Calculated properties

| compound | case | functional | remark | result |
|---|---|---|---|---|
| reaction of SiHCl3 with (CH3)2NNH2 to form SiHCl2NHN(CH3)2 and HCl in the gas phase | - | PBE0-D3(BJ)//ωB97X-D3(BJ) | the same calculation in ωB97M-V missed its lab check on activation energies | activation enthalpy at 298 K relative to the separated reactants on the singlet surface 39.0 kJ/mol |
| gas-phase reaction Al(CH2CHCH2)(CH3)2 → Al(CH2CHCH)(CH3) + CH4 | - | RPBE//PBE0-D3(BJ) | the same calculation in ωB97M-V missed its lab check on main-group barriers | activation enthalpy ΔH‡ at 298 K, one step 186.9 kJ/mol |
| gas-phase reaction Hf(CH3O)3Cp + Si(OH)(CH3)(OSiH3)2 → Hf(OSi(CH3)(OSiH3)2)(CH3O)2Cp + CH3OH | second reactant: a molecular model of a silanol beside a methyl; surface modeled: a low-k organosilicate | r²SCAN-D4//ωB97X-D3(BJ) | not checked against measurements; the saddle lies below the separated products | activation enthalpy at 298 K relative to the separated reactants on the singlet surface -52.9 kJ/mol |
| gas-phase reaction AlMe2(OtBu) → AlMe2(OH) + Me2C=CH2 | - | CCSD(T)//PBE0-D3(BJ) | not checked against measurements | ΔH‡_298K for a single step 260.6 kJ/mol |
| gas-phase reaction InH3 + H2S → InH2(SH) + H2 | - | PBE0-D3(BJ) | not checked against measurements; the barrier from the reactants' complex may be much higher | Δ‡H (one step, 298 K, from separated reactants) 15.6 kJ/mol; entropy of activation at 298 K and 1 bar (elementary step, from separated reactants) -127 J/(mol K) |
| vapor-phase conversion of ZrF4 and SiH2Cl2 into ZrClF3 and SiH2ClF by exchange of ligands | - | ωB97M-V//ωB97X-D3(BJ) | not checked against measurements | activation enthalpy at 298 K relative to the separated reactants on the singlet surface 28.3 kJ/mol |
| the gas-phase reaction Ta(OEt)5 → Ta(OH)(OEt)4 + C2H4 | - | ωB97M(2)//PBE0-D3(BJ) | not checked against measurements | ΔH‡_298K for a single step 255.2 kJ/mol |
| gas-phase reaction Ru(EtCp)(dmpd) + NH3 → Ru(EtCp)(NH2) + Hdmpd | dmpd: 2,4-dimethylpentadienyl | ωB97M(2)//PBE0-D3(BJ) | not checked against measurements; the saddle lies below the separated products; the barrier from the reactants' complex may be much higher | Δ‡H (one step, 298 K, from separated reactants) 107.9 kJ/mol |
| gas-phase conversion of Rh(acac) to RhH(CH3O)(acac) by oxidative addition of CH3OH | acac: acetylacetonate | PW6B95-D3(BJ)//ωB97X-D3(BJ) | the same calculation in ωB97M-V missed its lab check on activation energies; a ground state's spin is unsure | activation enthalpy at 298 K relative to the separated reactants on the singlet surface -18.4 kJ/mol |
| vapor-phase conversion of SiCl(CH3)3 and SiH2Cl2 into SiCl2(CH3)2 and SiH2ClCH3 by exchange of ligands | - | ωB97M-V//ωB97X-D3(BJ) | not checked against measurements | activation enthalpy at 298 K relative to the separated reactants on the singlet surface 226.3 kJ/mol |
| gas-phase reaction Al(CH3)3 → Al(CH2)(CH3) + CH4 | - | r²SCAN+rVV10//PBE0-D3(BJ) | the same calculation in ωB97M-V missed its lab check on main-group barriers | activation enthalpy ΔH‡ at 298 K, one step 298.8 kJ/mol |
| gas-phase reaction Si(OMe)4 + H2O → Si(OH)(OMe)3 + MeOH | - | ωB97M-V//PBE0-D3(BJ) | not checked against measurements; the barrier from the reactants' complex may be much higher | Δ‡H (one step, 298 K, from separated reactants) 86.7 kJ/mol; ΔG‡ (298 K, 1 bar), one step, relative to separated reactants 137 kJ/mol; ΔG‡ (500 K, 1 bar), one step, relative to separated reactants 170 kJ/mol; ΔG‡ (700 K, 1 bar), one step, relative to separated reactants 201 kJ/mol |
| gas-phase reaction SiH3Br → SiH2 + HBr | - | PBE0-D3(BJ) | not checked against measurements; the saddle lies below the separated products | ΔH‡_298K for a single step 290.9 kJ/mol; one-step entropy change on activation at 298 K and 1 bar 28 J/(mol K) |
| gas-phase reaction SiF3(NHiPr) → SiF3(NH2) + propene | - | ωB97M-V//PBE0-D3(BJ) | not checked against measurements | ΔH‡_298K for a single step 295.6 kJ/mol; Δ‡G (one step, 298 K, 1 bar) 297 kJ/mol; Δ‡G (one step, 500 K, 1 bar) 297 kJ/mol; Δ‡G (one step, 700 K, 1 bar) 297 kJ/mol |
| gas-phase protolysis MoO2Br2 + (CH3)2NNH2 → MoO2(CH3N(CH3)NH)Br + HBr | - | ωB97M-V//ωB97X-D3(BJ) | this method missed its lab check on activation energies | activation enthalpy at 298 K relative to the separated reactants on the singlet surface 5.5 kJ/mol |
| gas-phase reaction SiMe(NMe2)3 → SiHMe(NMe2)2 + MeN=CH2 | - | PBE0-D3(BJ) | not checked against measurements | ΔH‡_298K for a single step 323.0 kJ/mol; one-step entropy change on activation at 298 K and 1 bar -12 J/(mol K) |
| gas-phase reaction Ca(OiPr)2 → Ca(OH)(OiPr) + propene | - | CCSD(T)//PBE0-D3(BJ) | not checked against measurements | ΔH‡_298K for a single step 269.3 kJ/mol |
| the gas-phase reaction TaCl4(NHMe) → TaHCl4 + HN=CH2 | - | ωB97M(2)//PBE0-D3(BJ) | not checked against measurements; the saddle lies below the separated products | ΔH‡_298K for a single step 182.8 kJ/mol |
| gas-phase reaction AsBr3 + NH3 → AsBr2(NH2) + HBr | - | ωB97M-V//PBE0-D3(BJ) | not checked against measurements; the saddle lies below the separated products; the barrier from the reactants' complex may be much higher | Δ‡H (one step, 298 K, from separated reactants) 38.6 kJ/mol; ΔG‡ (298 K, 1 bar), one step, relative to separated reactants 80 kJ/mol; ΔG‡ (500 K, 1 bar), one step, relative to separated reactants 110 kJ/mol; ΔG‡ (700 K, 1 bar), one step, relative to separated reactants 139 kJ/mol |
| gas-phase addition Ta((CH3)3CN)(N(CH3)2)3 + H2 → TaH((CH3)3CNH)(N(CH3)2)3 | - | PBE0-D3(BJ)//ωB97X-D3(BJ) | not checked against measurements | activation enthalpy at 298 K relative to the separated reactants on the singlet surface 101.7 kJ/mol |
| gas-phase reaction Ti(OtBu)4 + H2S → Ti(OtBu)3(SH) + tBuOH | - | ωB97M-V//PBE0-D3(BJ) | not checked against measurements; the saddle lies below the separated products; the barrier from the reactants' complex may be much higher | Δ‡H (one step, 298 K, from separated reactants) 35.2 kJ/mol; ΔG‡ (298 K, 1 bar), one step, relative to separated reactants 87 kJ/mol; ΔG‡ (500 K, 1 bar), one step, relative to separated reactants 122 kJ/mol; ΔG‡ (700 K, 1 bar), one step, relative to separated reactants 156 kJ/mol |
| gas-phase reaction MoO2(iPr-amd)2 + H2 → MoO2H(iPr-amd) + HiPr-amd | iPr-amd: N,N'-diisopropylacetamidinato | ωB97M(2)//PBE0-D3(BJ) | not checked against measurements | Δ‡H (one step, 298 K, from separated reactants) 140.7 kJ/mol |
| the gas-phase reaction Si(CH3)3(OCH(CH2N(CH3)2)(CH3)) → CH3N(CH3)CH2CHCH2 + Si(CH3)3(OH) | - | optB88-vdW//PBE0-D3(BJ) | the same calculation in ωB97M-V missed its lab check on main-group barriers | activation enthalpy ΔH‡ at 298 K, one step 226.9 kJ/mol |
| gas-phase abstraction Ir(EtCp)(chd) + OH → Ir(cyclo[C(CH2CH2)CHCHCHCH])(chd) + H2O | chd: 1,3-cyclohexadiene | r²SCAN-D4//ωB97X-D3(BJ) | the same calculation in ωB97M-V missed its lab check on activation energies | doublet TS enthalpy relative to isolated reactants (T = 298 K) -34.9 kJ/mol |
| gas-phase reaction Ta(NEtMe)5 + HF → TaF(NEtMe)4 + HNEtMe | - | PBE0-D3(BJ) | not checked against measurements; the reactants first form a complex; the barrier from the reactants' complex may be much higher | Δ‡H (one step, 298 K, from separated reactants) -22.5 kJ/mol; entropy of activation at 298 K and 1 bar (elementary step, from separated reactants) -170 J/(mol K) |
| gas-phase reaction YMe3 + NH3 → YMe2(NH2) + CH4 | - | ωB97M-V//PBE0-D3(BJ) | not checked against measurements; the reactants first form a complex; the barrier from the reactants' complex may be much higher | Δ‡H (one step, 298 K, from separated reactants) -61.1 kJ/mol; ΔG‡ (298 K, 1 bar), one step, relative to separated reactants -19 kJ/mol; ΔG‡ (500 K, 1 bar), one step, relative to separated reactants 10 kJ/mol; ΔG‡ (700 K, 1 bar), one step, relative to separated reactants 39 kJ/mol |
| gas-phase reaction Si(CH3)3(OCH(CH2N(CH3)2)(CH3)) → CH3CHCHN(CH3)CH3 + Si(CH3)3(OH) | - | r²SCAN-D4//PBE0-D3(BJ) | the same calculation in ωB97M-V missed its lab check on main-group barriers | activation enthalpy ΔH‡ at 298 K, one step 237.5 kJ/mol |
| gas-phase reaction Sn(OiPr)4 + H2S → Sn(OiPr)3(SH) + iPrOH | - | ωB97M(2)//PBE0-D3(BJ) | not checked against measurements; the barrier from the reactants' complex may be much higher | Δ‡H (one step, 298 K, from separated reactants) 5.7 kJ/mol |
| the gas-phase reaction Al(C2H5)2(dmap) → Al(CH3N(CH2)CH2CH(CH3)O)(C2H5) + C2H6 | dmap: 1-dimethylamino-2-propoxide | ωB97M(2)//PBE0-D3(BJ) | the same calculation in ωB97M-V missed its lab check on main-group barriers | activation enthalpy ΔH‡ at 298 K, one step 233.7 kJ/mol |
| gas-phase reaction TeF2 + NH3 → TeF(NH2) + HF | - | PBE0-D3(BJ) | not checked against measurements; the barrier from the reactants' complex may be much higher | Δ‡H (one step, 298 K, from separated reactants) 49.2 kJ/mol; entropy of activation at 298 K and 1 bar (elementary step, from separated reactants) -153 J/(mol K) |
| vapor-phase conversion of Si(OCH3)4 and Al(CH3)3 into Si(CH3)(OCH3)3 and Al(CH3O)(CH3)2 by exchange of ligands | - | ωB97M-V//ωB97X-D3(BJ) | not checked against measurements | activation enthalpy at 298 K relative to the separated reactants on the singlet surface 19.4 kJ/mol |
| gas-phase reaction ZrCl4 + NH3 → ZrCl3(NH2) + HCl | - | ωB97M(2)//PBE0-D3(BJ) | not checked against measurements; the saddle lies below the separated products; the barrier from the reactants' complex may be much higher | Δ‡H (one step, 298 K, from separated reactants) 74.3 kJ/mol |